[PET-OMat-S (machine-learned potential)] AgCd2AlS4 in Ama2: average volume per atom = 23.9 Å³ per atom
[r2SCAN] HfH2Se2 in C2/m: average volume per atom = 23.5 Å³ per atom
[PBEsol] Hf4O5 in I4/m: average volume per atom = 11.5 Å³ per atom
[EAM (force field)] FeCoPd2Ni5 in Cm: average volume per atom = 12.0 Å³ per atom